{"formula": "Σ13 (31-40)[0001] symmetric tilt grain boundary in hcp Hf", "xc": "PBEsol", "remark": "the same calculation in r2SCAN missed its lab check; may depend on the cell's size; the boundary is a wide layer", "grain boundary energy [J/m²]": 0.722}
{"formula": "threefold-coordinated (sp²) amorphous BN", "case": "reaction B-N + HF → B-F + H-N of one molecule with one B-N bond, transition state at one 1.48 Å bond chosen for its low TS energy, attacked B coordinated by 3 N, leaving N by 3 B at 102° and 143° to that bond", "xc": "r2SCAN+rVV10", "remark": "the glass is a bond-switching model; the highest of 2 saddles; the H passes by way of another atom", "imaginary wavenumber with the rest of the glass held still [cm-1]": 95, "distance from the attacked B to the leaving N [Å]": 1.53, "distance from the attacked B to the molecule's F [Å]": 2.02, "distance from the molecule's F to the transferred H [Å]": 1.03, "distance from the leaving N to the transferred H [Å]": 2.41}
{"formula": "bare Ru(0001)", "case": "C atom (in C10H24N3W; bonded to 3 H and C; one of 6 alike) of reacted W(NtBu)2(NMe2)2 (split into C10H24N3W (on Ru) and C2H6N (on Ru)), coverage 0.63 per nm²", "xc": "r2SCAN on r2SCAN+rVV10 geometries", "remark": "other products may be lower", "Bader charge of C (ground state) [e]": 0.03, "range of the initial-state C 1s shifts over the like atoms (highest less lowest) [eV]": 0.41}
{"formula": "BCl3 adsorbed on Rh(111)", "xc": "optB88-vdW//rev-vdW-DF2", "remark": "the same calculation in rev-vdW-DF2 missed its lab check", "adsorption energy (negative if bound) [eV]": -1.41, "formation energy (against HCl(g), BH3(g) and H2(g)) [eV]": -3.83}